Calculated properties

With DFT (PBEsol), we obtain for Y4TaN5 (I4) a bulk elastic modulus of 171 GPa. Calculations on gallium-site silicon (site 3 of 4) in In4Ga4P3As5 (P3m1) (1 in every 12 substituted) with MACE-MPA-0+D3(BJ) (machine-learned potential) yield an energy of substitution of 0.88 eV. Calculations on Ba2SrLu2O5Te (I4/mmm) with DFT (PBEsol) (remark: doubtful) yield a hole effective mass m_h* harmonically averaged over directions of 0.623 m₀. With r2SCAN+D3(BJ), we obtain for copper-site sodium (site 2 of 2) in kesterite-type CZTSe (1 in every 10 substituted) a theoretical largest energy gap near the Fermi level of 0.231 eV and a theoretical occupied-unoccupied gap of 0.231 eV. As measured, undoped Cu2ZnSnSe4 (I-4) has a band gap of 1.0 eV (direct).